Calculated properties

Q: What does r2SCAN give for SnGe8C [R3m]?
A: The formation energy is 0.33 eV/atom.

Q: What does r2SCAN-L give for V3In [P4/mmm]?
A: The density of states within about 0.4 eV of the Fermi level is 0.828 states/eV per atom.

Q: What does evGW0@r2SCAN give for magnesium orthosilicate [P-3m1] ((0001) biaxial strain, ε_∥ = +1.5%, ε_⊥ = 0)?
A: The calculated smallest direct gap is 7.855 eV.
In the lab, unstrained Mg2SiO4 (forsterite, Pnma) shows a band gap of 8.4 eV (single crystal).

Task: estimate the PBEsol result for RhMnHf2 [P4/mmm] (uniaxial [110] strain of -0.8%).
Answer: calculated band gap 0.00 eV